Simulation summary

a-SiO$_2$ terminated by OH at an areal density of 4.1 nm⁻², band of the symmetric C-H stretch of CH2 bonded to C and N (one mode per cell) at the reacting site after the step O-H* + (O)2Hf(NEtMe)2* → (O)3Hf(NEtMe)* + HNEtMe (earlier: Hf(NEtMe)4 binds at O-H and loses NEtMe as HNEtMe, then the grafted group loses NEtMe as HNEtMe to another O-H), computational cell 1.5 nm² in area by rev-vdW-DF2 (remark: not checked against measurements; one small patch, and a learned potential made the glass; the product may have lower forms) → out-of-plane IR intensity per cell 14 km/mol